Calculations on CsFHORb (Cm, monoclinic) with DFT (PBEsol) yield an energy of formation of -1.82 eV/atom. With MACE-MPA-0 (machine-learned potential), we obtain for AuGe₂Zr (P4/nmm, tetragonal) (at the lattice parameters of ZrCuGe₂) (remark: without LO-TO splitting) a top optical phonon of 260 cm-1. With BEEF-vdW, we obtain for Al4TiGeO10 (Amm2) a hole mass (harmonic mean over directions) of 1.438 m_e. Calculations on CN₂Nb₃Ti (Immm, orthorhombic) with HSE06 hybrid DFT yield a density of states within about 0.2 eV of the Fermi level of 0.379 states/eV per atom. Calculations on Rb2AuBr (R-3m) with GAM yield a volume of 44.8 Å³/atom. Calculations on Cu₃GeSr₂ (R3̄m, rhombohedral) with r2SCAN meta-GGA yield an energy of formation of -0.08 eV/atom. With r²SCAN+rVV10, we obtain for GeRuZr₂ (P2₁/m, monoclinic) (at the lattice parameters of Zr₂CoGe) a density of states within about 0.2 eV of the Fermi level of 0.628 states/eV per atom. Calculations on Ge₂SrZn₂ (P3̄m1, trigonal) with HSE12 yield a volume of 23.2 Å³/atom. With HSE06 hybrid DFT, we obtain for Ga4AlAs3N2 (C2) (at 12 GPa) a lattice constant a of 11.00 Å, a lattice constant b of 5.024 Å, a lattice constant c of 7.875 Å, a density of 5.918 g/cm³, a mean distance to the nearest neighbour of 2.049 Å and a shortest distance from Ga to its first shell of neighbours of 1.936 Å. With r²SCAN+D3(BJ), we obtain for SSe₅Te₂W₄ (P1, triclinic) a volume of 21.6 Å³/atom. Calculations on ZnTe (F-43m) (+4.5% shear strain between [001] and [110]) with r²SCAN+D3(BJ)-ATM yield a lowest optical phonon at the zone centre (negative if imaginary) of 176.2 cm⁻¹, a mean electronic relative permittivity of 7.859 and a long-wavelength refractive index (mean over directions) of 2.804. As measured, unstrained ZnTe (F-43m) has an electronic permittivity of 7.28 (300 K). As measured, unstrained ZnTe (cubic, F-43m) has a refractive index of 2.99 (at 633 nm). With HSE06 hybrid DFT, we obtain for AgAlTiZn (F4̄3m, cubic) a theoretical band gap of 0.00 eV. With DFT (PBEsol), we obtain for Ag₃Nb (P4/nmm, tetragonal) a bulk modulus of 131 GPa. Calculations on CaIn₂O₄ (P2₁/m, monoclinic) with PBEsol+D3(BJ) yield a volume of 13.9 Å³/atom. Calculations on scheelite LuO₄V (under biaxial strain of +2.4% in the (110) plane) with DFT (PBEsol) yield a static permittivity of 18.2. With HSE06 hybrid DFT, we obtain for Hg₅MnSe₂Te₄ (P3m1, trigonal) (remark: not the ground state) a theoretical band gap of 0.00 eV.